Calculated properties

According to HSE06 + spin-orbit coupling, free carriers (electrons) in Cd5TeS4 (R3m, no. 160) has a thermopower S with 1e+18 carriers/cm³ at 600 K of -260 μV K⁻¹, a thermopower S with 1e+19 carriers/cm³ at 600 K of -163 μV K⁻¹ and a thermopower S with 1e+20 carriers/cm³ at 600 K of -51 μV K⁻¹.

According to r²SCAN, GaAg2BS4 (I-4, no. 82) has a mean polar LO phonon energy of 38 meV.

At the r2SCAN+rVV10 level, BaAu2GeSe4 (I222) (at 300 K) shows a median heat-carrier MFP of 9.7 nm, a median heat-carrier speed of 1.1 km/s and a thermal-conductivity-weighted median phonon lifetime of 9.0 ps.

According to r2SCAN+rVV10 and r2SCAN, Cs4Au6S5 (P31m) has a largest squared electromechanical coupling factor for thickness-shear vibration of 0.2 %, a max. e31,f (clamped film) of 0.06 C/m² and an energy-harvesting figure of merit FOM_max of 0.06 GPa.